isolated B⁰–B⁰ atom pair, energetically most favorable electronic state identified by scalar-relativistic r²SCAN → HOMO energy at 0.6 Å -10.13 eV, HOMO energy at 0.7 Å -9.00 eV, HOMO energy at 0.8 Å -7.71 eV, HOMO energy at 0.9 Å -6.72 eV, HOMO energy at 1 Å -6.22 eV, HOMO energy at 1.1 Å -6.28 eV
an isolated pair of neutral Mn and Br atoms, lowest electronic state found by scalar-relativistic r²SCAN → HOMO energy at 1.2 Å -5.02 eV, HOMO energy at 1.3 Å -4.93 eV, HOMO energy at 1.4 Å -4.71 eV, HOMO energy at 1.5 Å -4.50 eV, HOMO energy at 1.6 Å -4.35 eV, HOMO energy at 1.8 Å -4.24 eV
an isolated pair of neutral Fe atoms, lowest electronic state found by scalar-relativistic r²SCAN → HOMO energy at 2 Å -4.32 eV
Mo–Hg pair (neutral atoms, isolated), energetically most favorable electronic state identified by scalar-relativistic r²SCAN → HOMO energy at 0.9 Å -4.07 eV, HOMO energy at 1 Å -3.09 eV, HOMO energy at 1.1 Å -3.38 eV, HOMO energy at 1.2 Å -3.55 eV, HOMO energy at 1.3 Å -4.48 eV, HOMO energy at 1.4 Å -4.37 eV